a (20-1)-oriented Ga3Se2S surface (#12) was studied in r2SCAN+rVV10, where its specific surface energy equals 0.12 J/m2.

The (11-20) surface plane of mercury uranium oxide Hg3UO6 (#148) was studied in r2SCAN meta-GGA, where its specific surface energy equals 0.35 J/m2.

The (311) surface of InTaO3 (Fd-3m) was studied in r2SCAN meta-GGA, where its specific surface energy equals 0.95 J/m2.

Within r2SCAN+rVV10, the (001) surface of Ag2Ti2VO6(PO4) (Pna21) is found to have a specific surface energy of 0.91 J/m2.